Simulation summary

With RPBE at r2SCAN's lattice, we obtain for the Sn-C pair (Sn_Si–C_i) in diamond cubic Si (Fd-3m, #227) (Cs geometry, charge q = 0) a mean distance from C to 3 Si neighbours (for the defect's C, 64-site cell, one k-point) of 1.779 Å.